Crystal & Space group & Theory & Remark & Formation energy [eV per atom] \\
\hline
monoclinic Y$_4$SiPTeSe & P2/m & DFT-r2SCAN & - & -1.69 \\
Fe4PtNi & Pmmm & DFT (LDA) & doubtful: it includes the strain energy of another functional's geometry & 0.04 \\
Cs3KAc4Cl16 & R-3m & DFT-PBEsol & - & -2.33 \\
cubic ordered Sr$_{0.5}$Ca$_{0.5}$Ga$_2$ & F-43m & DFT-r2SCAN & - & -0.45 \\
orthorhombic Sc$_5$PS$_4$ & Immm & optB88-vdW & doubtful: it includes the strain energy of another functional's geometry & -2.13 \\
ScPd6Pb2 & P-62m & SCAN+rVV10 & - & -0.44 \\
tetragonal Ca$_5$InGa$_2$ & I4/mcm & r2SCAN+D3(BJ) & - & -0.49 \\
CuGaAl & P4/nmm & r2SCAN+D3(BJ) & - & -0.15 \\